According to HSE06, V(Ta) (q = 0) in NbRuTa2 in Fm-3m, No. 225 (32 atoms per supercell) has a density of states within about 0.4 eV of the Fermi level of 0.598 states/eV per atom.
At the PBEsol level, Heusler MnFe2Al in Fm-3m (remark: not the ground state) shows a density of states within about 0.4 eV of the Fermi level of 0.899 states/eV per atom, a spin polarisation near the Fermi level of 70.66 % and a largest spin moment on one atom of 2.176 μB.
At the LAK level, Ga(Sn) (next to 4 Si) in SiSn in Cm, No. 8 (doped with 25% gallium) shows a density of states within about 0.4 eV of the Fermi level of 0.229 states/eV per atom.
At the SCAN+rVV10 level, a neutral In interstitial in Sc2InN in R-3m (28-atom cell) shows a density of states within about 0.4 eV of the Fermi level of 0.407 states/eV per atom.